amorphous InGaZnO4 quenched at 3 K/ps, O atom (neighbours Ga at 1.84 Å (which has 4 O), Ga at 1.86 Å (4 O), In at 2.19 Å (5 O)), defect-free, quenched sample 2, 1 eV broadening, energy scale calibrated to ZnO's measured peak | r²SCAN with half a core hole (remark: not checked against measurements; a learned potential made the glass) | O K-edge absorption cross section at the 1st of 4 peaks 1.20 Mb | σ_peak (O K-edge, 2nd of 4 peaks) 0.93 Mb | σ_peak (O K-edge XAS, peak 3 of 4) 0.45 Mb | O K-edge XAS intensity at the top of peak 4 of 4 (as a cross section) 0.46 Mb